First-principles data

Within TASK on r²SCAN geometries, GaN in the P63mc structure containing 6.1×10²⁰ tin impurities per cubic centimeter on 1.39% of the gallium lattice positions (periodic array of neutral dopants, at the undoped r2SCAN lattice, no spin-orbit coupling) (remark: not checked against measurements) is found to have a Fermi level above the conduction band edge of 0.883 eV. Within RPBE on r²SCAN geometries, Cu diffusion via vacancies in cubic CoSi2 in Fm-3m (on Si's site, paired with a vacancy of Si) (remark: not checked against measurements; a structure wasn't relaxed in its final electronic state) is found to have a solute-vacancy binding energy (positive if they attract) of 0.07 eV. Within ωB97M(2)//PBE0-D3(BJ), the gas-phase reaction SbF2 → SbF + F is found to have a bond dissociation enthalpy at 298 K of 440.0 kJ/mol. the gas-phase dissociative electron attachment e⁻ + Ru(CO)(CNMe) → Ru(CNMe)⁻ + CO (CNMe: methyl isocyanide) was studied in r²SCAN-D4//ωB97X-D3(BJ) (remark: not checked against measurements; a ground state's spin is unsure), where its thermochemical threshold energy at 0 K equals 1.29 eV. Within ωB97M-V//ωB97X-D3(BJ), gaseous HfCl2(OAc) (name: (acetato)dichlorohafnium) (remark: not checked against measurements) is found to have an adiabatic ionization energy of 6.32 eV. B82-Zr2Al in P63/mmc (r2SCAN structure) was studied in PBEsol + Boltzmann transport with a constant relaxation time (remark: the same calculation in r2SCAN missed its lab check on Hall coefficients for a constant mean free path; a component's sign depends on the scattering that is assumed), where its ordinary weak-field Hall coefficient at 295 K (negative if electron-like) (field along a) equals -0.358 ×10⁻¹⁰ m³/C, its ordinary weak-field Hall coefficient at 295 K (negative if electron-like) (field along c) equals 4.53 ×10⁻¹⁰ m³/C and its ordinary weak-field Hall coefficient at 295 K (negative if electron-like) (averaged over directions) equals 1.27 ×10⁻¹⁰ m³/C. Within scalar-relativistic r²SCAN, an isolated pair of neutral S and Mn atoms (lowest electronic state found, positive if the Mn end is positive) is found to have a dipole moment (1.1 Å apart) of 0.53 D, a dipole moment (1.2 Å apart) of 1.10 D, a dipole moment (1.3 Å apart) of 1.54 D, a dipole moment (1.4 Å apart) of 2.01 D, a dipole moment (1.5 Å apart) of 2.52 D and a dipole moment (1.6 Å apart) of 3.06 D. the gas-phase oxidative addition of HCl to Rh(CH2CHCH2)(CO)2 to form RhH(CH2CHCH2)Cl(CO)2 was studied in transition-state theory with Eckart tunneling on PW6B95-D3(BJ)//ωB97X-D3(BJ) (remark: the same calculation in ωB97M-V missed its lab check on rates; may be far slower at low pressure), where its log10 of the rate constant in cm³ molecule⁻¹ s⁻¹ (100 °C, high-pressure limit) equals -22.1, its log10 of the rate constant in cm³ molecule⁻¹ s⁻¹ (200 °C, high-pressure limit) equals -20.2, its log10 of the rate constant in cm³ molecule⁻¹ s⁻¹ (300 °C, high-pressure limit) equals -19.0 and its log10 of the rate constant in cm³ molecule⁻¹ s⁻¹ (400 °C, high-pressure limit) equals -18.1. Within r²SCAN, an O atom (bonded to 3 In and 1 Zn; 3.60 Å from the defect) at an O vacancy holding one H (charge +1; as H on metal; the missing O was bonded to 2 In and 2 Zn; nearest metals Zn at 1.7 Å, Zn at 2.0 Å, In at 2.1 Å, In at 3.0 Å and In at 3.5 Å) in InGaZnO4 (amorphous, quench rate = 270 K/ps) (remark: not checked against measurements; a learned potential made the glass; without the cell's charged background, about 0.2 eV higher per unit of positive charge; with the core hole its sign may differ) is found to have an initial-state O 1s binding-energy shift (relative to its element's mean in the defect-free film) of 0.52 eV and an initial-state O 1s binding-energy shift (relative to the same atom without the defect) of -0.13 eV. the gas-phase reaction Co(CO)2(NO)(NH3) → Co(CO)(NO)(NH3) + CO was studied in PBE0-D3(BJ), where its Co-C distance to the leaving ligand in the reactant equals 1.796 Å, its total Wiberg-Mayer bond order to the leaving ligand equals 0.77, its relaxed force constant of the bond that breaks equals 237 N/m, its Bader charge on the leaving ligand in the reactant equals -0.22 e and its electronic dissociation energy to unrelaxed fragments equals 172 kJ/mol. Within PBE0-D3(BJ)/SMD//B3LYP-D4, the aqueous cleavage of the Ge-O bond of GeCl(OH)2-OGeH3 (a cluster model of GeO2) by HF with H3O⁺ (3 further explicit waters, etchant at 1 mol/L, its parts already together, associative path) (remark: this method missed its lab check) is found to have a Gibbs energy of the reactant complex relative to the separated reactants (25 °C) of 19.9 kJ/mol, a Gibbs energy of the first transition state relative to the separated reactants (Ge-F forms and H transfer, 25 °C) of 41.3 kJ/mol, a Gibbs energy of the first intermediate relative to the separated reactants (adduct, 25 °C) of 25.3 kJ/mol, a Gibbs energy of the second intermediate relative to the separated reactants (adduct, 25 °C) of 7.3 kJ/mol, a Gibbs energy of the third transition state relative to the separated reactants (Ge-O breaks, 25 °C) of 29.1 kJ/mol and a Gibbs energy of the product complex relative to the separated reactants (25 °C) of 12.8 kJ/mol. Within r²SCAN ΔSCF on r²SCAN+rVV10 geometries, a surface Ru atom (bonded to 9 Ru, and to N of the adsorbate; 0.1 Å above the adsorbate-free surface's top heavy atom) beside reacted SiH2(NEt2)2 (split into C8H20N2Si (on Ru) and 2 × H (on Ru)) on bare Ru(0001) (coverage 0.63 per nm²) (remark: its lab check passed, but had no case like this; other products may be lower) is found to have a core-level Ru 3d5/2 binding energy (from the Fermi level, calibrated to one measured line) of 279.80 eV, a core-level Ru 3d5/2 binding-energy shift (relative to the substrate's own line) of -0.19 eV, an initial-state part of the Ru 3d5/2 shift (relative to the substrate's own line) of -0.15 eV and a final-state (screening) part of the Ru 3d5/2 shift (relative to the substrate's own line) of -0.04 eV. the gas-phase dissociation TaCl4(NEt2) → TaCl3(NEt2) + Cl was studied in ωB97M-V//ωB97X-D3(BJ) (remark: not checked against measurements), where its bond dissociation energy at 0 K equals 3.71 eV. Within r²SCAN + SOC, cubic BaHg in Pm-3m (r2SCAN structure) is found to have a mean Fermi velocity of 6.86 ×10⁵ m/s. Within r²SCAN, Sc-doped wurtzite GaN (16.7% of cations replaced), dopants in full columns along [0001] (stress-free, Ga40Sc8N48 cell) is found to have a lattice constant a of 3.244 Å and a lattice constant c of 5.199 Å. An N atom (in C12H33HfN4; bonded to H, 2 C and Hf; donating an H bond to O) of reacted Hf(NEtMe)4 (turned into C12H33HfN4 (with H from the slab, on O)) on amorphous Al2O3 with 7.2 OH per nm² (coverage 0.45 per nm²) was studied in HSE06 ΔSCF on r²SCAN+rVV10 geometries (remark: not checked against measurements; one small patch, and a learned potential made the glass; the surface is metastable, as it has a lower form; other products may be lower), where its core-level N 1s binding-energy shift (relative to N bonded to 2 C and Hf in gaseous Hf(NEtMe)4) equals 1.99 eV. Within ωB97X-D3(BJ), gaseous RuBr2(CO)⁻ (doublet, anion of: dibromo(carbonyl)ruthenium) is found to have a zero-point energy of 0.265 eV, a lowest harmonic wavenumber of 65 cm-1 and a highest harmonic wavenumber of 1996 cm-1. The band of the antisymmetric deformation of CH3 bonded to Al and Si (mixed with the antisymmetric deformation of CH3 bonded to Si; 2 modes per cell) at the reacting site after the step SiMe3(NMe2) → SiMe3* + NMe2* on bare AlN(10-10) (0.9 nm² cell) was studied in rev-vdW-DF2 (remark: the product may have lower forms), where its harmonic wavenumber (intensity-weighted mean) equals 1418 cm-1. adsorbed SiH3SiH2 on Si-terminated tetragonal MoSi2(112) was studied in optB88-vdW//rev-vdW-DF2 (remark: the same calculation in rev-vdW-DF2 missed its lab check), where its formation energy (against SiH4(g) and H2(g)) equals -0.94 eV. An O atom (neighbours In at 2.10 Å (which has 5 O), In at 2.12 Å (6 O), In at 2.12 Å (5 O); 2.23 Å from the defect) at an O vacancy (charge +2; the missing O was bonded to 3 In; nearest metals In at 2.2 Å, In at 2.2 Å, In at 2.7 Å, In at 3.4 Å and In at 3.6 Å) in amorphous oxide with a metal composition of In:Ga:Zn = 3:1:1 (1 eV broadening, energy scale calibrated to ZnO's measured peak) was studied in LAK with a full core hole on r²SCAN geometries (remark: such values missed their lab check; a learned potential made the glass; includes a lasting rearrangement of the glass), where its onset of the O K-edge absorption (where the cross-section reaches 0.25 Mb) equals 531.36 eV, its centroid of the O K-edge absorption (over 528 to 548 eV) equals 538.01 eV, its peak energy of the O K-edge absorption (1st of 2 peaks) equals 532.7 eV and its peak energy of the O K-edge absorption (2nd of 2 peaks) equals 539.7 eV. Within r²SCAN+rVV10, wurtzite AlN with Zn on 4.17% of the cation sites and O on 4.17% of the anion sites (stress-free, one quasi-random Al46Zn2N46O2 cell) (remark: not checked against measurements) is found to have a lattice constant a of 3.108 Å and a lattice constant c of 4.983 Å. the aqueous equilibrium [SbCl3(H2O)] + Cl⁻ ⇌ [SbCl4(H2O)]⁻ was studied in DLPNO-CCSD(T)/CBS//B3LYP-D4 plus ωB97M-V/SMD solvation with no outer waters (remark: the same calculation in ωB97M-V/SMD missed its lab check; the method's mean absolute error on like measurements is 9.5 log units), where its log10 of the binding constant at 25 °C equals 4.3. cleavage of the TaF2–H bond in gas-phase TaHF2 was studied in CCSD(T)//ωB97X-D3(BJ) (remark: not checked against measurements; a ground state's spin is unsure), where its bond dissociation energy at 0 K equals 3.13 eV. the gas-phase reaction GeMe2F2 → GeMeF2 + Me was studied in a collision-limit estimate on PBE0-D3(BJ) (remark: not checked against measurements), where its log10 of an upper bound on the high-pressure rate constant in s⁻¹ (200 °C) equals -18.2, its log10 of an upper bound on the high-pressure rate constant in s⁻¹ (300 °C) equals -11.8 and its log10 of an upper bound on the high-pressure rate constant in s⁻¹ (400 °C) equals -7.3. near-interface trivalent silicon (two Si back bonds, one O back bond), HfO2/SiO2 bilayer on Si(001) (0.5 Å into the Si from interface 4, the lower (001) face of Si against SiO2, total charge 0, reaction: Si-H + H2O → Si-OH + H2) was studied in HISS (remark: one path at one site in one model; the molecule starts bonded to another atom; not checked against measurements), where its energy of the initial state relative to the neutral passivated site alone and H2O in the gas equals -1.30 eV. A Ga atom (bonded to 5 O; to 6 O without the defect; 2.26 Å from the defect) at an O vacancy holding one H (charge -1; as H on metal; the missing O was bonded to 4 Ga; nearest metals Ga at 1.9 Å, Ga at 2.1 Å, Ga at 2.2 Å, Ga at 2.3 Å and Ga at 3.2 Å) in Ga2O3 in the amorphous state was studied in r²SCAN (remark: such values missed their lab check; a learned potential made the glass; metals trap two of the electrons, and in HSE06 such forms are almost never as stable as charge +1), where its quadrupole coupling C_Q of ⁷¹Ga equals -19.4 MHz and its field-gradient asymmetry η equals 0.43. Within HSE, Fe on Ti's site in anatase TiO2 in I41/amd (charge -2, spin 2, about D2d symmetry, nucleus: O with 2 Ti at 1.83 to 1.91 Å and 1 Fe at 2.04 Å, 2.04 Å from the atom with the most spin, mean of 4 alike) is found to have a net p spin on the atom (in its PAW sphere) of 0.025 electrons. 2H-stacked WS2 (P63/mmc) in which nitrogen substitutes for 2.08% of the sulfur atoms (impurity density 7.7×10²⁰ cm⁻³) (bulk layered crystal, periodic array of neutral dopants, at the undoped r2SCAN+rVV10 lattice, no spin-orbit coupling) was studied in LAK on r²SCAN+rVV10 geometries (remark: not checked against measurements), where its shift of the valence band edge on doping (aligned at the host's cores) equals 0.174 eV, its spectral weight kept by the valence band edge equals 83 %, its share of the valence band edge on N equals 4.7 %, its shift of the conduction band edge on doping (aligned at the host's cores) equals 0.065 eV, its spectral weight kept by the conduction band edge equals 94 % and its share of the conduction band edge on N equals 0.3 %. the gas-to-solid reaction forming one TiSi2(s) from TiBr4(g) and 6 SiH4(g), with 4 SiH3Br(g) and 6 H2(g) as by-products was studied in CCSD(T) with measured sublimation enthalpies and rev-vdW-DF2's formation energy of the solid, where its reaction enthalpy at 298 K equals -0.82 eV. gaseous TeBr2 (name: tellurium dibromide) was studied in binary-encounter-Bethe (BEB) theory on Hartree-Fock orbitals with an ωB97M-V threshold (remark: not checked against measurements), where its electron-impact ionization rate coefficient (Maxwellian electrons, kT = 2 eV) equals 6.3e-16 m³/s, its electron-impact ionization rate coefficient (Maxwellian electrons, kT = 3 eV) equals 4.4e-15 m³/s, its electron-impact ionization rate coefficient (Maxwellian electrons, kT = 5 eV) equals 2.5e-14 m³/s and its electron-impact ionization rate coefficient (Maxwellian electrons, kT = 10 eV) equals 1.1e-13 m³/s. Within scalar-relativistic r²SCAN, a neutral N atom interacting with a neutral Ca atom in vacuum (lowest electronic state found) is found to have a highest occupied orbital energy (1.5 Å apart) of -3.84 eV, a highest occupied orbital energy (1.6 Å apart) of -3.71 eV and a highest occupied orbital energy (1.8 Å apart) of -3.06 eV. An O atom (bonded to 2 In, 1 Ga and 1 Zn at 1.85 to 2.31 Å) in amorphous oxide with a metal composition of In:Ga:Zn = 3:1:2 (defect-free, quenched sample 2) was studied in r²SCAN with semicore states (remark: such values missed their lab check; a learned potential made the glass), where its quadrupole coupling C_Q of ¹⁷O equals 2.44 MHz.